PtAuSe<sub>4</sub> (space group C2/m) by r²SCAN+rVV10 => interband contribution to ε<sub>2</sub> at 0.5 eV 60, interband contribution to ε<sub>2</sub> at 0.75 eV 48, interband contribution to ε<sub>2</sub> at 1 eV 44, interband contribution to ε<sub>2</sub> at 1.25 eV 39, interband contribution to ε<sub>2</sub> at 1.5 eV 30, interband contribution to ε<sub>2</sub> at 2 eV 23
YPuBr<sub>6</sub> (space group C2) by HSE => calculated E<sub>g</sub> 3.46 eV
Ag<sub>2</sub>IrF<sub>8</sub> (space group C2/m) by r²SCAN+rVV10 => second-order elastic constant C<sub>46</sub> -0.3 GPa
TiPdCu<sub>4</sub> (space group F-43m) by r²SCAN => reflection dip wavelength λ<sub>dip</sub> 670 nm, reflectivity at the dip 50 %
LiBaScCl<sub>6</sub> (space group P-31c) by r²SCAN+rVV10 shifted to the HSE06 gap => refractive index extrapolated to infinite wavelength 1.72, ε<sub>inf</sub> 2.97, real refractive index (589 nm) 1.75, birefringence in the long-wavelength limit 0.004, Δn(589 nm) 0.004, V<sub>d</sub> 37
C<sub>16</sub>H<sub>10</sub>CuN<sub>12</sub> (space group P-1) by HSE => max. abs. magnetic moment per Cu atom (within atomic spheres) 0.75 μ_B
V<sub>5</sub>GaSn<sub>2</sub> (space group I4/mcm) by r²SCAN => per-atom electron population of the occupied Sn(5s) states 1.4, Sn 5s-band center vs. VBM (occupied states) -8.26 eV, per-atom electron population of the occupied Sn(5p) states 3.2, Sn 5p-band center vs. VBM (occupied states) -3.23 eV
SrAlBi (space group Pnma) by r²SCAN+rVV10 => cell volume per atom 31.7 Å3/atom
MgTa<sub>2</sub>Ir<sub>3</sub>Sb<sub>3</sub> (space group Cc) by r²SCAN shifted to the HSE06 gap => refractive index extrapolated to infinite wavelength 3.79, ε<sub>inf</sub> 14.4, real refractive index (589 nm) 4.64, birefringence in the long-wavelength limit 0.029, Δn(589 nm) 0.107, E<sub>onset</sub> (direct absorption, α = 1/μm) 1.86 eV
ZnTcF<sub>6</sub> (space group P-31c) by r²SCAN => shortest Tc–F distance 1.94 angstrom, shortest Zn–F distance 2.02 angstrom
Hf<sub>2</sub>CoIr (space group Fm-3m) by r²SCAN => spectral reflectance R(λ) at 450 nm 40 %, spectral reflectance R(λ) at 550 nm 53 %, spectral reflectance R(λ) at 633 nm 54 %, spectral reflectance R(λ) at 650 nm 53 %
HfZrSbAs (space group P6<sub>3</sub>mc) by r²SCAN => ⟨ε<sub>2</sub>^inter⟩ (800–2500 nm) 34
ordered Hf<sub>1.5</sub>Zr<sub>0.5</sub>Co (space group Fmm2) by r²SCAN + SOC => magnetocrystalline anisotropy coefficient 0.23 MJ/m³, MCA energy 0.078 meV per magnetic atom
MgMoO<sub>4</sub>·H<sub>2</sub>O (space group P-1) by r²SCAN => electron effective mass for density of states calculations 6.9 m₀, effective conduction band density of states (300 K) 4.6e+20 cm^-3, spacing of the two lowest CBs 0.07 eV, hole effective mass m<sub>p</sub>* 11 m₀, density of states effective mass of holes 14 m₀, valence-band effective DOS at room temperature 1.3e+21 cm^-3
orthorhombic Cr<sub>2</sub>Mo<sub>3</sub>O<sub>12</sub> by r²SCAN+U => per-atom electron population of the occupied Cr(3d) states 4.0, Cr 3d-band center vs. VBM (occupied states) -2.14 eV, per-atom electron population of the occupied Mo(4d) states 3.4, Mo 4d-band center vs. VBM (occupied states) -4.57 eV, per-atom electron population of the occupied O(2p) states 4.8, O 2p-band center vs. VBM (occupied states) -3.01 eV
K2GeSeS2 (space group P-1) by r²SCAN+rVV10 => cell volume per atom 28.6 Å3/atom